compound & system & theory & remark & ETS(covered) − ETS(clean), both relative to the gas phase [eV] \\
\hline
CH3OH* → CH3* + OH* on the Mo(110) surface with 2.3 (Cp) nm⁻² preadsorbed & A = 1.75 nm² & r²SCAN+rVV10//rev-vdW-DF2 & the same calculation in rev-vdW-DF2 missed its lab check on clean surfaces' barriers; the clean surface's cell may differ in width & -0.05 \\
reaction Co(EtCp)2* → Co(EtCp)* + (EtCp)* on Si-terminated CoSi2(111) precovered with 8.1 H per nm² & A = 1.49 nm² & r²SCAN+rVV10//rev-vdW-DF2 & the same calculation in rev-vdW-DF2 missed its lab check on clean surfaces' barriers; the layer has a lower arrangement that the search missed; the saddle is mainly another motion than the bond's breaking; it binds differently on the clean surface; the clean surface's value is doubtful & -0.17 \\
N2H4* dissociating to NH2NH* + H* on Ru(10-15) at 2.4 Me-amd/nm² & 1.69 nm² cell, Me-amd: N,N'-dimethylacetamidinate & r²SCAN+rVV10//rev-vdW-DF2 & the same calculation in rev-vdW-DF2 missed its lab check on clean surfaces' barriers; the barrier may be too high, as the path starts above the reactants' lowest state; the clean surface's cell may differ in width & 0.75 \\
the reaction Rh(EtCp)(cod)* → Rh(cyclo[C(CHCH3)CHCHCHCH])(cod)* + H* on Rh(211) precovered with 7.9 O per nm² & 1.78 nm² cell, cod: 1,5-cyclooctadiene & rev-vdW-DF2 & this method missed its lab check on clean surfaces' barriers; the barrier may be too high, as the path starts above the reactants' lowest state; the surface itself rearranges; the layer rearranges into a higher form than its reference, and a lower one may exist; it binds differently on the clean surface & 2.63 \\
reaction HCOOH* → HCO* + OH* on Ir(111) precovered with 2.5 Me-amd per nm² & 1.61 nm² cell, Me-amd: N,N'-dimethylacetamidinate & r²SCAN+rVV10//rev-vdW-DF2 & the same calculation in rev-vdW-DF2 missed its lab check on clean surfaces' barriers; it binds differently on the clean surface; the clean surface's cell may differ in width & -0.09 \\
the reaction Co(iPr-amd)2* → Co(CH3CH(CH2)NC(CH3)NCH(CH3)CH3)(iPr-amd)* + H* on Co/Si-terminated CoSi(100) precovered with 2.6 CH3 per nm² & 1.56 nm² cell, iPr-amd: N,N'-diisopropylacetamidinate & rev-vdW-DF2 & this method missed its lab check on clean surfaces' barriers; the clean surface was searched harder than the layer & 1.55 \\
reaction AlI3* → AlI2* + I* on Al/Sc-terminated Al3Sc(111) precovered with 2.5 (MeCp) per nm² & A = 2.03 nm² & optB88-vdW//rev-vdW-DF2 & the same calculation in rev-vdW-DF2 missed its lab check on clean surfaces' barriers; the surface itself rearranges; may include a further rebuilding of the surface; the clean surface's cell may differ in width & 0.76 \\